Computed values

Crystal  Symmetry  System  Theory  Remark  Result
GaAl7N8  Cm  Pt on Al's site, an ordered alloy, on the 2a site with 4 N neighbours at a mean 1.90 Å  DFT-r2SCAN  the spin is unsure  unpaired-spin count for q = +3 0.0; unpaired-spin count for q = +2 1; unpaired-spin count for q = +1 2; unpaired-spin count for q = 0 3; unpaired-spin count for q = -1 2; unpaired-spin count for q = -2 1
SiF2 precursor or reactant on a fluorinated monoclinic HfO2(-111) surface with 18.3 fluorine atoms per nm²  -  not dissociated, surface concentration 0.76E14 cm-2  rev-vdW-DF2//r²SCAN+rVV10  not checked against measurements; the surface is metastable, as it has a lower form; a bond of the surface opens  E_ad (negative values indicate attraction to the surface) -0.68 eV